First-principles data

[DFT (PBEsol)] a-SiO2 terminated by OH at an areal density of 4.1 nm⁻², band of the Hf-N stretch of N bonded to two C and Hf (mixed with the N-C stretch of CH3 bonded to N; one mode per cell) at the reacting site before the step (O)2Hf(NEtMe)2* + H2O → (O)2Hf(NEtMe)(OH)* + HNEtMe (earlier: Hf(NEtMe)4 binds at O-H and loses NEtMe as HNEtMe, then the grafted group loses NEtMe as HNEtMe to another O-H), lateral cell size 1.5 nm² (remark: not checked against measurements; one small patch, and a learned potential made the glass): integrated IR absorption intensity per cell, polarised along the surface normal = 12 km/mol